DFT results

## willemite-II Si$_{3}$N$_{4}$ (space group I-43d)
GFN1-xTB (tight binding) results
computed minimum vertical band gap: 4.871 eV
experimental value: Si3N4 (c (cubic), Fd-3m): band gap 4.8 eV

## LuAsO4 (space group I41/a)
DFT-HSE06 results
computed minimum vertical band gap: 5.798 eV

## Ca$_{2}$ZrS$_{2}$Se$_{2}$ (space group I4/mmm)
N12-SX results
computed minimum vertical band gap: 0.962 eV

## ZnPbSeTe (space group P3m1), in the ZnHgSeTe lattice
DFT-HSE06 results
computed minimum vertical band gap: 0.918 eV

## BaSrCdP2 (space group Cmc21), on the lattice of BaSrZnP2
DFT (LDA) results
computed minimum vertical band gap: 0.931 eV

## Ga$_{2}$AlB$_{2}$N$_{5}$ (space group R3m), at p = 3 GPa
sX-LDA results
computed minimum vertical band gap: 4.310 eV

## CsTaBr$_{6}$ (space group C2/m)
DD-RSH-CAM results
computed minimum vertical band gap: 4.436 eV

## Ba3Sc4O9 (space group R-3), -1% biaxial strain in the (0001) plane
DFT-r2SCAN results
remark: doubtful: the cell's symmetry or starting geometry may have kept it from a lower structure
computed minimum vertical band gap: 4.226 eV

## chalcopyrite CuGaS$_{2}$
SCAN0 results
computed minimum vertical band gap: 3.073 eV
experimental value: band gap 2.43 eV

## Sc2Y2GaN5 (space group R-3m)
DFT-PBEsol results
computed minimum vertical band gap: 1.015 eV

## C$_{4}$H$_{2}$N$_{4}$S$_{4}$ (space group C2/c), at p = 6 GPa
r2SCAN+D3(BJ) results
computed minimum vertical band gap: 3.110 eV

## Ca2WSeO8 (space group P2/c), +2.25% uniaxial strain along [100]
vdW-DF-cx results
computed minimum vertical band gap: 3.845 eV